NaZnAs [P4/nmm, No. 129] by r2SCAN shifted to the HSE06 gap => calculated onset above band gap 0.18 eV, onset of direct absorption at 10 per μm 2.51 eV, direct absorption at 589 nm 7.1 per μm, efficiency of an ideal solar cell 0.5 μm thick by direct absorption 26.8 %
GeSi₁₅ [P1, No. 1] by r2SCAN shifted to the HSE06 gap => calculated onset above band gap 1.85 eV, onset of direct absorption at 10 per μm 3.19 eV, direct absorption at 589 nm 0.073 per μm, efficiency of an ideal solar cell 0.5 μm thick by direct absorption 3.3 %
Ba₂HoInS₅ [Cmc2₁, No. 36] by r2SCAN+rVV10 shifted to the HSE06 gap (remark: 4f levels left out) => calculated onset above band gap 0.11 eV, onset of direct absorption at 10 per μm 3.91 eV, direct absorption at 589 nm 0.00 per μm, efficiency of an ideal solar cell 0.5 μm thick by direct absorption 6.4 %
Ag₃GeP₇ [P2₁/m, No. 11] by r2SCAN shifted to the HSE06 gap => calculated onset above band gap 0.63 eV, onset of direct absorption at 10 per μm 1.86 eV, direct absorption at 589 nm 17 per μm, efficiency of an ideal solar cell 0.5 μm thick by direct absorption 16.6 %
K₂Ni(CO₃)(PO₄) [P2₁/m, No. 11] by r2SCAN+U shifted to the HSE06 gap => calculated onset above band gap 0.02 eV, onset of direct absorption at 10 per μm 2.19 eV, direct absorption at 589 nm 1.8 per μm, efficiency of an ideal solar cell 0.5 μm thick by direct absorption 27.2 %
Zn2SnSiAs4 [I-4] by r2SCAN shifted to the HSE06 gap => calculated onset above band gap 0.07 eV, onset of direct absorption at 10 per μm 2.32 eV, direct absorption at 589 nm 5.0 per μm, efficiency of an ideal solar cell 0.5 μm thick by direct absorption 30.4 %
Sr₂NiV₁₁O₂₂ [Pm, No. 6] by r2SCAN+U shifted to the HSE06 gap => calculated onset above band gap 0.06 eV, onset of direct absorption at 10 per μm 1.72 eV, direct absorption at 589 nm 16 per μm, efficiency of an ideal solar cell 0.5 μm thick by direct absorption 30.2 %
α-Mg₃Bi₂ [P3̄m1, No. 164] by r2SCAN+rVV10 shifted to the HSE06 gap => calculated onset above band gap 0.54 eV, onset of direct absorption at 10 per μm 1.51 eV, direct absorption at 589 nm 24 per μm, efficiency of an ideal solar cell 0.5 μm thick by direct absorption 2.1 %
CsBeP [C2/m, No. 12] by r2SCAN+rVV10 shifted to the HSE06 gap => calculated onset above band gap 0.32 eV, onset of direct absorption at 10 per μm 2.93 eV, direct absorption at 589 nm 0.00 per μm, efficiency of an ideal solar cell 0.5 μm thick by direct absorption 6.1 %
Ba₂Cd₂O₂TeS [P3m1, No. 156] by r2SCAN shifted to the HSE06 gap+SOC => calculated onset above band gap 1.47 eV, onset of direct absorption at 10 per μm 3.38 eV, direct absorption at 589 nm 0.28 per μm, efficiency of an ideal solar cell 0.5 μm thick by direct absorption 8.6 %
KFeScS₃ [P2₁/m, No. 11] by r2SCAN shifted to the HSE06 gap => calculated onset above band gap 0.01 eV, onset of direct absorption at 10 per μm 1.73 eV, direct absorption at 589 nm 8.4 per μm, efficiency of an ideal solar cell 0.5 μm thick by direct absorption 27.3 %
Sr2BiAlO6 [P21/c] by r2SCAN shifted to the HSE06 gap => calculated onset above band gap 0.50 eV, onset of direct absorption at 10 per μm 3.06 eV, direct absorption at 589 nm 0.00 per μm, efficiency of an ideal solar cell 0.5 μm thick by direct absorption 5.2 %
BaSrTaN₃ [C2/c, No. 15] by r2SCAN shifted to the HSE06 gap => calculated onset above band gap 0.58 eV, onset of direct absorption at 10 per μm 3.05 eV, direct absorption at 589 nm 0.00 per μm, efficiency of an ideal solar cell 0.5 μm thick by direct absorption 5.1 %
Ca2TeS [P63/mmc] by r2SCAN+rVV10 shifted to the HSE06 gap => calculated onset above band gap 0.97 eV, onset of direct absorption at 10 per μm 3.31 eV, direct absorption at 589 nm 0.00 per μm, efficiency of an ideal solar cell 0.5 μm thick by direct absorption 2.2 %
BaBeTh₂N₄ [Cmcm, No. 63] by r2SCAN shifted to the HSE06 gap => calculated onset above band gap 0.70 eV, onset of direct absorption at 10 per μm 3.29 eV, direct absorption at 589 nm 0.00 per μm, efficiency of an ideal solar cell 0.5 μm thick by direct absorption 8.4 %
ZnCrTiS₄ [Imma, No. 74] by r2SCAN shifted to the HSE06 gap => calculated onset above band gap 0.21 eV, onset of direct absorption at 10 per μm 1.81 eV, direct absorption at 589 nm 20 per μm, efficiency of an ideal solar cell 0.5 μm thick by direct absorption 24.2 %
TlCuSc₂S₄ [Cmcm, No. 63] by r2SCAN shifted to the HSE06 gap => calculated onset above band gap 0.56 eV, onset of direct absorption at 10 per μm 2.82 eV, direct absorption at 589 nm 2.4 per μm, efficiency of an ideal solar cell 0.5 μm thick by direct absorption 18.2 %
C₁₈H₁₂N₄ [P1̄, No. 2] by r2SCAN+rVV10 shifted to the HSE06 gap => calculated onset above band gap 0.00 eV, onset of direct absorption at 10 per μm 2.20 eV, direct absorption at 589 nm 0.00 per μm, efficiency of an ideal solar cell 0.5 μm thick by direct absorption 18.9 %
ZnSe [P4₂/mnm, No. 136] by r2SCAN shifted to the HSE06 gap => calculated onset above band gap 0.04 eV, onset of direct absorption at 10 per μm 3.88 eV, direct absorption at 589 nm 0.00 per μm, efficiency of an ideal solar cell 0.5 μm thick by direct absorption 10.7 %
HgInSBr [P3m1, No. 156] by r2SCAN+rVV10 shifted to the HSE06 gap => calculated onset above band gap 0.07 eV, onset of direct absorption at 10 per μm 3.34 eV, direct absorption at 589 nm 1.4 per μm, efficiency of an ideal solar cell 0.5 μm thick by direct absorption 20.0 %
Cs₄OBr₂ [I4/mmm, No. 139] by r2SCAN+rVV10 shifted to the HSE06 gap => calculated onset above band gap 1.80 eV, onset of direct absorption at 10 per μm 5.98 eV, direct absorption at 589 nm 0.050 per μm, efficiency of an ideal solar cell 0.5 μm thick by direct absorption 4.1 %
CoO₂ [C2/m, No. 12] by r2SCAN+U+rVV10 shifted to the HSE06 gap => calculated onset above band gap 0.63 eV, onset of direct absorption at 10 per μm 2.89 eV, direct absorption at 589 nm 0.00 per μm, efficiency of an ideal solar cell 0.5 μm thick by direct absorption 5.6 %
Sr₂BiF [Cmce, No. 64] by r2SCAN+rVV10 shifted to the HSE06 gap => calculated onset above band gap 0.55 eV, onset of direct absorption at 10 per μm 1.88 eV, direct absorption at 589 nm 16 per μm, efficiency of an ideal solar cell 0.5 μm thick by direct absorption 16.2 %
AgCu2PS4 [Pmn21] by r2SCAN shifted to the HSE06 gap => calculated onset above band gap 0.25 eV, onset of direct absorption at 10 per μm 3.20 eV, direct absorption at 589 nm 0.00 per μm, efficiency of an ideal solar cell 0.5 μm thick by direct absorption 8.3 %